| Formula | System | Theory | Remark | Result |
|---|---|---|---|---|
| antiparallel bilayer of HfSe2 on GaSe midway between AbbA BaC and AbbA CbA stacking | sites lettered from the bottom, anions in capitals, strained to a common lattice | r²SCAN+rVV10 | not checked against measurements | energy with respect to the AbbA BaC stacking configuration 7.98 meV per unit cell; interlayer spacing d (between the facing atomic planes) 3.340 Å; electrostatic potential difference (vacuum above minus vacuum below) -41.9 mV |
| an antiparallel bilayer of PtS2 on GaS with its upper layer shifted 1/6 of the cell's long diagonal from AbbA AcB stacking | sites lettered from the bottom, anions in capitals, strained to a common lattice, AbbA BaC is at 1/3 | r²SCAN+rVV10 | not checked against measurements | energy with respect to the AbbA BaC stacking configuration 44.95 meV per unit cell; interlayer spacing d (between the facing atomic planes) 3.485 Å; electrostatic potential difference (vacuum above minus vacuum below) -76.4 mV |
| PtSe2 (top)/GaSe (bottom) bilayer with antiparallel alignment and AbbA CbA stacking | sites lettered from the bottom, anions in capitals, strained to a common lattice | r²SCAN+rVV10 | not checked against measurements | energy with respect to the AbbA BaC stacking configuration 0.96 meV per unit cell; interlayer spacing d (between the facing atomic planes) 3.152 Å; electrostatic potential difference (vacuum above minus vacuum below) -189.0 mV; in-plane rigid-layer mode frequency 14.1 cm-1; rigid-layer breathing mode frequency 22.4 cm-1; net electron gain of the top layer from the bottom layer 5.39 ×10¹² cm⁻² |
| anti-aligned SnS2-on-GaS bilayer in the AbbA AcB registry | sites lettered from the bottom, anions in capitals, strained to a common lattice | rev-vdW-DF2 | not checked against measurements; sensitive to the choice of valence shells | energy with respect to the AbbA BaC stacking configuration 67.43 meV per unit cell; interlayer spacing d (between the facing atomic planes) 3.700 Å |
| antiparallel bilayer of SnS2 on GaSe with its upper layer shifted 5/6 of the cell's long diagonal from AbbA AcB stacking | sites lettered from the bottom, anions in capitals, strained to a common lattice, AbbA BaC is at 1/3 | r²SCAN+rVV10 | not checked against measurements | energy with respect to the AbbA BaC stacking configuration 45.98 meV per unit cell; interlayer spacing d (between the facing atomic planes) 3.574 Å; electrostatic potential difference (vacuum above minus vacuum below) -27.2 mV |
| antiparallel bilayer of CdI2-type PbCl2 on InSe with its upper layer shifted 5/12 of the cell's long diagonal from AbbA AcB stacking | sites lettered from the bottom, anions in capitals, strained to a common lattice, AbbA BaC is at 1/3 | r²SCAN+rVV10 | not checked against measurements | energy with respect to the AbbA BaC stacking configuration 11.11 meV per unit cell; interlayer spacing d (between the facing atomic planes) 3.093 Å; electrostatic potential difference (vacuum above minus vacuum below) 47.9 mV |
| anti-aligned CdBr2-on-InSe bilayer in the AbbA AcB registry | sites lettered from the bottom, anions in capitals, strained to a common lattice | rev-vdW-DF2 | not checked against measurements; sensitive to the choice of valence shells | energy with respect to the AbbA BaC stacking configuration 69.92 meV per unit cell; interlayer spacing d (between the facing atomic planes) 3.811 Å |
| antiparallel bilayer of CdI2-type CaCl2 on InSe midway between AbbA BaC and AbbA CbA stacking | sites lettered from the bottom, anions in capitals, strained to a common lattice | optB86b-vdW | not checked against measurements; sensitive to the choice of valence shells | energy with respect to the AbbA BaC stacking configuration 18.41 meV per unit cell; interlayer spacing d (between the facing atomic planes) 3.180 Å |
| SnSe2 (top)/GaSe (bottom) bilayer with antiparallel alignment and AbbA CbA stacking | sites lettered from the bottom, anions in capitals, strained to a common lattice | rev-vdW-DF2 | not checked against measurements; sensitive to the choice of valence shells | energy with respect to the AbbA BaC stacking configuration -9.15 meV per unit cell; interlayer spacing d (between the facing atomic planes) 3.061 Å |
| an antiparallel bilayer of ZrSe2 on GaSe in AbbA AcB stacking | sites lettered from the bottom, anions in capitals, strained to a common lattice | r²SCAN+rVV10 | not checked against measurements | energy with respect to the AbbA BaC stacking configuration 62.69 meV per unit cell; interlayer spacing d (between the facing atomic planes) 3.801 Å; electrostatic potential difference (vacuum above minus vacuum below) -138.3 mV |
| an antiparallel bilayer of ZrS2 on GaSe in AbbA AcB stacking | sites lettered from the bottom, anions in capitals, strained to a common lattice | rev-vdW-DF2 | not checked against measurements; sensitive to the choice of valence shells | energy with respect to the AbbA BaC stacking configuration 56.39 meV per unit cell; interlayer spacing d (between the facing atomic planes) 3.635 Å |